First-principles data

[DFT-r2SCAN] lithium calcium phosphide (LiCaP) (space group Pnma): V/N = 19.0 A^3/atom
[DFT-HSE06] rhombohedral germanium telluride: calculated band gap Eg = 0.80 eV; vs experiment: optical gap 0.8 eV (crystalline, approximate absorption edge, probably Burstein-shifted above the true gap)
[DFT-r2SCAN] IrOsO4 (space group Cmmm): mass per unit volume = 11.61 g/cm^3, cohesive energy (E_coh) = 5.47 eV/atom, N(EF) = 0.187 per eV per atom
[DFT-r2SCAN] potassium lutetium mercury fluoride (KLuHgF₆) (space group P6̄): V/N = 13.2 A^3/atom